Calculations on Bi on Si's site at the double Shockley stacking fault (6,2) on (0001) in SiC in P63mc (4H polytype, Zhdanov numbers counted towards the Si face, charge +1) with r2SCAN (VASP) yield a bismuth Bader net charge at the nearest site to the fault plane of 1.3 e, a minimum Bi–C separation for the site nearest the fault plane of 2.137 Å, a Bi off-site displacement (site nearest the fault plane) of 0.00 Å, a Bader charge of Bi far from the fault of 1.3 e, a distance from Bi to its nearest C neighbor in the bulk-like region far from the fault of 2.139 Å and a distance of the Bi atom from its ideal site in the bulk-like region far from the fault of 0.00 Å.
With ωB97M-V/SMD//B3LYP-D4, we obtain for Ge–O bond cleavage in Ge(OGeH₃)(OH)₂-OGeH₃ (a cluster model of GeO₂) by HF in aqueous solution (3 additional explicit water molecules, 1 M etchant, associative mechanism) (remark: this method missed its lab check) a Gibbs free energy of association of the separated reactants into the reactant complex at 25 °C of 15.0 kJ mol⁻¹, a Gibbs free energy of the first transition state (Ge-F bond formation and 2 H transfers) relative to the separated reactants at 25 °C of 42.2 kJ mol⁻¹, a Gibbs free energy of the first intermediate (adduct) relative to the separated reactants at 25 °C of 19.7 kJ mol⁻¹, a G(TS2) − G(separated reactants) for H transfer at 25 °C of 24.1 kJ mol⁻¹, a Gibbs free energy change from the separated reactants to the second intermediate, an adduct, at 25 °C of 6.9 kJ mol⁻¹ and a free energy at 25 °C of the third activated complex (cleavage of the Ge-O bond) with the separated reactants taken as zero of 25.4 kJ mol⁻¹.
With binary-encounter-Bethe (BEB) theory on Hartree-Fock orbitals with an ωB97M-V threshold, we obtain for gaseous GeFI3 (name: fluorotriiodogermane) (remark: not checked against measurements) a total ionisation cross section σ_ion for 10 eV electrons of 0.0296 Å², a total ionisation cross section σ_ion for 12 eV electrons of 1.24 Å², a total ionisation cross section σ_ion for 15 eV electrons of 4.49 Å², a total ionisation cross section σ_ion for 20 eV electrons of 9.03 Å², a total ionisation cross section σ_ion for 30 eV electrons of 14.4 Å² and a total ionisation cross section σ_ion for 50 eV electrons of 17.7 Å².
Calculations on the gas-phase dissociative ionization e⁻ + SiFBr → SiBr + F⁺ + 2 e⁻ with r2SCAN-D4//ωB97X-D3(BJ) (remark: not checked against measurements) yield a thermochemical onset at 0 K of 23.70 eV.
Calculations on P incorporated on the Si sublattice in β-Si₃N₄ in P6₃/m (global-minimum configuration found for each charge state) with DFT-r2SCAN (remark: not checked against measurements) yield a relaxation volume at charge -1, Fermi level at the top of the valence band of 2.2 Å3, a relaxation volume of the defect with charge -1, electron chemical potential at the CBM of -0.1 Å3, a rate of change of the formation energy with equibiaxial tensile strain in (001), charge -1, Fermi level at the top of the valence band of -165 meV/%, a strain sensitivity of the defect formation energy under [100] uniaxial tensile stress, signed minimum over orientations (q = -1, Fermi level at VBM) of -78 meV/% and a max. dE_f/dε over orientations (uniaxial stress ∥ [100], tensile ε > 0, q = -1, EF = E_VBM) of 3 meV/%.
Calculations on the etch step *WO2 + *O → WO3(g) (the W is an adatom, and takes O from the terrace) on W(110) with 0.9 O/nm² on the terrace (A = 1.13 nm² per surface cell) with r2SCAN+rVV10 (remark: not checked against measurements) yield a ΔEr for forming the separated products of 7.45 eV, a reaction energy with the adsorbed products as the final state of 0.90 eV, a desorption energy of the gaseous reaction product of 6.55 eV, a reaction energy to the adsorbed product in its lowest form found of 0.82 eV and a desorption energy of the gaseous product relative to its most stable adsorbed state found of 6.63 eV.
Calculations on the gas-phase protolysis Co(tmeda)Cl2 + CH3OH → Co(tmeda)(CH3O)Cl + HCl (tmeda: tetramethylethylenediamine) with ωB97X-D3(BJ) yield a length of the reacting Co–Cl bond in the first reactant of 2.21 Å, a Mayer bond order of the first reactant's reacting cobalt–chlorine bond of 0.85, a Hirshfeld partial charge on the Co atom of the first reactant of 0.26 e, an internuclear distance of the reacting H–O bond in the second reactant of 0.96 Å and a Mayer bond order of the reacting H-O bond in the second reactant of 0.98.
With RPBE//rev-vdW-DF2, we obtain for the SiH₃-covered Si-terminated C49-TiSi₂(021) surface (cell axes a < c < b) (lateral cell area: 1.36 nm²) (remark: not checked against measurements; at best metastable in rev-vdW-DF2) an average formation energy per adsorbate with respect to SiH₄ and H₂ gases, 7.4 adsorbates/nm² of 0.13 eV.
With detailed balance with unit sticking on optB88-vdW//rev-vdW-DF2, we obtain for AlH2(CH3) adsorbed on Al/Ni-terminated NiAl(110) (remark: the same calculation in rev-vdW-DF2 missed its lab check on binding energies) a log10(k_des/s⁻¹) at 200 °C of -3.9, a log10(k_des/s⁻¹) at 300 °C of -0.2 and a log10(k_des/s⁻¹) at 400 °C of 2.3.
With r2SCAN+rVV10, we obtain for one ruthenium atom on an unsupported 1H-phase MoS₂ monolayer with one sulfur vacancy on the upper side (in its adsorbed configuration, reached from the upper face) (remark: this method missed its lab check) an out-of-plane position relative to the sheet centre plane of 1.92 Å.
Calculations on the gas-phase dissociative electron attachment e⁻ + SnCl2(OiPr) → SnCl(OiPr)⁻ + Cl with r2SCAN-D4//ωB97X-D3(BJ) (remark: not checked against measurements) yield a thermochemical onset at 0 K of 0.83 eV.
Calculations on Ru(EtCp)2 adsorbed on amorphous InGaZnO4 with 6.9 OH per nm² (coverage 0.86 per nm², intact) with ωB97M-V//r2SCAN+rVV10 (remark: not checked against measurements; one small patch, and a learned potential made the glass; the surface is metastable, as it has a lower form) yield an adsorption energy, negative when adsorption is favourable of -1.31 eV.